First-principles data

The reaction PhSH → S* + C6H5* + H* (in which further bonds part too; PhSH = benzenethiol) on bare (110) face of molybdenum (cell footprint 1.12 nm²) was studied in r2SCAN+rVV10, where its C–S separation at the saddle point for the bond that breaks equals 2.11 Å and its TS imaginary frequency (lower bound) equals 418 cm^-1.

Within r2SCAN+rVV10, the reaction ethanedithiol → S* + C2H4* + S* + H* + H* (in which further bonds part too; ethanedithiol = 1,2-ethanedithiol) on bare (110) face of tungsten (cell footprint 1.13 nm²) (remark: other bonds change too; the saddle covers only part of the step; the saddle may be that of another motion) is found to have a C–S separation at the saddle point for the bond that breaks of 1.87 Å and a TS imaginary frequency (lower bound) of 1023 cm^-1.